DFT results

monolayer HfS2 on a polar monolayer of CuBiP2S6, √3×√3 on 1×1 cells, rotated by 30°, the polar layer strained to fit, the polar layer's dipole away from HfS2, which lies on its side without the Cu; HSE06 on r2SCAN+rVV10 geometries (remark: not checked against measurements); valence band maximum of HfS$_{2}$ relative to that of the polar layer: -0.242 eV; valence-band maximum (VBM) energy of HfS$_{2}$ aligned to the vacuum beneath the polar layer: -6.724 eV; conduction band discontinuity, E$_{c}$(HfS$_{2}$) − E$_{c}$(polar layer): -1.075 eV; HfS$_{2}$ CBM referenced to the vacuum level on the polar-layer side: -4.628 eV
monolayer GaSe-type InTe on a polar monolayer of α-In2Se3-type Ga2Se3, √3×√3 on 2×2 cells, rotated by 30°, the polar layer strained to fit, the polar layer's dipole away from GaSe-type InTe, which lies on its sixfold side; HSE06 on r2SCAN+rVV10 geometries (remark: not checked against measurements); valence band offset (GaSe-type InTe's edge minus the polar layer's): 0.644 eV; valence band edge of GaSe-type InTe relative to the vacuum below the polar layer: -4.499 eV; conduction band offset (GaSe-type InTe's edge minus the polar layer's): 0.997 eV; conduction band edge of GaSe-type InTe relative to the vacuum below the polar layer: -2.299 eV